Crystal & Symmetry & System & Method & Remark & Result \\
\hline
CeZn2Al2 & I4/mmm & (100) surface, 6.2 Å film & PBEsol & doubtful & specific surface energy 1.45 J/m² \\
CsMnBiCl6 & P312 & (11-20) surface, 6.8 Å film & AM05 & - & electron affinity (EA) 3.59 eV \\
NiSrSi₂ & R3m & neutral Sr vacancy defect (Vac_Sr), 32-atom supercell & BEEF-vdW & - & DOS within ~0.4 eV of E_F 0.301 states/eV per atom \\
MoPAs & C2/m & (110) slab, 8.9 Å thick & HSE06 & doubtful: it includes the strain energy of another functional's geometry & specific surface energy 1.47 J/m² \\
Mg5Pd4In4 & P-1 & - & HSE06 & - & DOS within ~0.4 eV of E_F 0.222 states/eV per atom \\
BiAu₃Sr₄ & I4/mmm & Ag atom occupying an Au lattice site (Ag_Au) (site 1 of 2), 1/15 substitution & optB88-vdW & doubtful: it includes the strain energy of another functional's geometry & substitution energy E_sub 0.89 eV \\
Zn2OSe & I-42d & (110) surface, 7.2 Å film & HSE06 & - & ionization potential 6.31 eV \\
Sn₂GeSi & P6̄m2 & neutral interstitial Li atom (Liᵢ), 32-atom supercell, elemental reference states & r2SCAN+rVV10 & doubtful: it includes the strain energy of another functional's geometry & formation energy -0.13 eV \\
LaYAgZn & F-43m & (110) surface, 15.5 Å film & PBEsol & - & specific surface energy 0.96 J/m² \\
W₁₂MoNb₂Ta & Fmmm & - & PBEsol & - & average volume per atom 15.9 Å3/atom \\
CuAuBa₂ & R3m & (112̄0) slab, 11.4 Å thick & HSE06 & - & theoretical E_g 0.00 eV \\
Ga₃CrTi₄ & I4/mmm & Ta atom occupying a Ti lattice site (Ta_Ti), 1/16 substitution & PBEsol & - & DOS within ~0.4 eV of E_F 0.690 states/eV per atom \\
PdNi2Al3 & P4/mmm & - & optB86b-vdW & - & DOS within ~0.2 eV of E_F 0.389 states/eV per atom \\
Pt₃Co & I4/mmm & Zn atom occupying a Co lattice site (Zn_Co), 1/8 substitution & HISS & - & DOS within ~0.4 eV of E_F 0.490 states/eV per atom; spin polarization near the Fermi level -44.06 %; total magnetic moment per cell 28.89 μ_B; maximum local spin moment 2.525 μ_B \\
Rh4CuAl5 & P4/mmm & - & r2SCAN+SOC & doubtful: it includes the strain energy of another functional's geometry & ΔE_f -0.98 eV atom⁻¹ \\
Pd₂Co & C2/m & (100) slab, 14.5 Å thick & HSE06 & - & WF 4.53 eV \\